First-principles data

compound & symmetry & case & theory & remark & result \\
\hline
D8m Mo5Si3 & - & dilute Ba impurity & r2SCAN & it replaces Mo & heat of solution at saturation 6.43 eV; change of volume 16.5 Å³ per solute atom \\
monoclinic ordered NiGe0.75Si0.25 & P2_1/m, no. 11 & dilute P impurity & r2SCAN & it replaces Si & heat of solution at saturation 0.07 eV; change of volume 0.0 Å³ per solute atom \\
L21 Rh2CuSn & - & dilute Ir impurity & r2SCAN & it replaces Rh & heat of solution at saturation 0.16 eV; change of volume 0.6 Å³ per solute atom \\
tetragonal Ti6C2O & P4_2/mnm, no. 136 & dilute zirconium incorporated on the titanium sublattice & r2SCAN & - & heat of solution at saturation 0.57 eV; change of volume 6.1 Å³ per solute atom \\
hexagonal Cr2As & P-62m, no. 189 & dilute Sn impurity & r2SCAN & it replaces As & heat of solution at saturation 0.89 eV; change of volume 13.3 Å³ per solute atom \\
La9Ru4In5 & I4/mmm & dilute Al solute & r2SCAN & it replaces In & heat of solution at saturation 0.54 eV; change of volume -4.1 Å³ per solute atom \\
V2AlC MAX phase & P6_3/mmc, no. 194 & dilute Sn impurity & r2SCAN & it replaces Al & heat of solution at saturation 0.07 eV; change of volume 4.2 Å³ per solute atom \\
α-ZrSi & Pnma & dilute As solute & r2SCAN & it replaces Si & heat of solution at saturation 0.86 eV; change of volume 1.8 Å³ per solute atom \\
tetragonal RuO2 & P4_2/mnm, no. 136 & dilute fluorine incorporated on the oxygen sublattice & r2SCAN & - & heat of solution at saturation 0.02 eV; change of volume 2.5 Å³ per solute atom \\
V5Se4 & C2/m & dilute Cu solute & r2SCAN & it replaces V & heat of solution at saturation 1.08 eV; change of volume -0.7 Å³ per solute atom \\
orthorhombic Ag3Sn & - & dilute Pd impurity & r2SCAN & it replaces Ag & heat of solution at saturation 0.30 eV; change of volume -4.4 Å³ per solute atom \\
CuAu-I-type MnPd & - & dilute Cu impurity & r2SCAN & it replaces Mn & heat of solution at saturation -0.34 eV; change of volume -3.1 Å³ per solute atom; solute moment 0.1 μB \\
trigonal Mo2C & P-31m, no. 162 & dilute boron incorporated on the carbon sublattice & r2SCAN & - & heat of solution at saturation 0.53 eV; change of volume 1.6 Å³ per solute atom \\
NiSi2 & Fm-3m & dilute B solute on Si's site & r2SCAN & - & heat of solution at saturation 1.33 eV; change of volume -8.5 Å³ per solute atom \\
CsCl-type MnNi & - & dilute La impurity & r2SCAN & it replaces Mn & heat of solution at saturation 2.63 eV; change of volume 17.2 Å³ per solute atom \\
hexagonal SmRhSn & P-62m, no. 189 & dilute Sc impurity & r2SCAN & it replaces Sm & heat of solution at saturation 0.37 eV; change of volume -7.8 Å³ per solute atom \\
hexagonal Y5Ge3 & P6_3/mcm, no. 193 & dilute Pd impurity & r2SCAN & it replaces Ge & heat of solution at saturation 0.57 eV; change of volume 0.7 Å³ per solute atom \\
cubic Tb4Sb3 & I-43d, no. 220 & dilute Mn impurity & r2SCAN+rVV10 & it replaces Sb; 4f moments left out & heat of solution at saturation 0.80 eV; change of volume 0.9 Å³ per solute atom; solute moment 4.0 μB \\
α-SnO & P4/nmm, no. 129 & dilute As impurity & r2SCAN+rVV10 & it replaces Sn & heat of solution at saturation 2.35 eV; change of volume -8.8 Å³ per solute atom; strongest binding with a neighbouring vacancy 0.99 eV \\
Ni3Ti-type TiPd3 & - & dilute Si impurity & r2SCAN & it replaces Ti & heat of solution at saturation 0.91 eV; change of volume -2.4 Å³ per solute atom \\
Fe3C-type Pt3Si & - & dilute boron incorporated on the silicon sublattice & r2SCAN & - & heat of solution at saturation -0.01 eV; change of volume -4.2 Å³ per solute atom \\
hexagonal WFe2 & P6_3/mmc, no. 194 & dilute Ni impurity & r2SCAN & it replaces Fe & heat of solution at saturation 0.39 eV; change of volume -2.0 Å³ per solute atom; solute moment 0.8 μB \\
tetragonal Fe2B & I4/mcm, no. 140 & dilute In impurity & r2SCAN & it replaces Fe & heat of solution at saturation 2.49 eV; change of volume 8.6 Å³ per solute atom \\
FeB-type TiB & - & dilute Si impurity & r2SCAN & it replaces B & heat of solution at saturation 1.18 eV; change of volume 8.2 Å³ per solute atom \\